Calculated properties

Compound  System  Method  Remark  Decimal log of the ratio of uptake rates on TiN(100) and on SiO2 at 150 °C  Decimal log of the ratio of uptake rates on TiN(100) and on SiO2 at 250 °C  Decimal log of the ratio of uptake rates on TiN(100) and on SiO2 at 350 °C
clean TiN(100) versus amorphous SiO2 with a surface OH density of 4.1 per nm²  initial uptake of bis(ethylbenzene)molybdenum after the inhibitor bis(dimethylamino)dimethylsilane (100 Pa; a layer with a one-molecule gap in each cell wherever it stays), precursor at 10 Pa  transition-state theory on r2SCAN+rVV10 (no better than guessing on published processes)  this method missed its lab check on sticking probabilities; first steps on ideal surfaces, not a film's selectivity; one patch of a glass that a learned potential made; the slab has a lower form; this approach missed its lab check on selectivity; uptake on SiO2 is rough; uptake on TiN(100) is rough  26.4  22.5  15.4